Formula; Space group; System; Method; Remark; Result
magnesium-doped ZrO2, monoclinic P21/c polymorph, 9.38% cation-site substitution, 4.69% of O sites vacant as compensation; -; fully relaxed, single Zr29Mg3O61 SQS; PBEsol; not checked against measurements; mean optical permittivity 5.03
LiIrAl2; #225; -; r2SCAN + Boltzmann transport with electron-phonon scattering; this method missed its lab check; "phonon-limited resistivity at 295 K 9.72 μΩ cm; electron mean free path at 295 K, as ρλ over the phonon-limited resistivity 8.69 nm"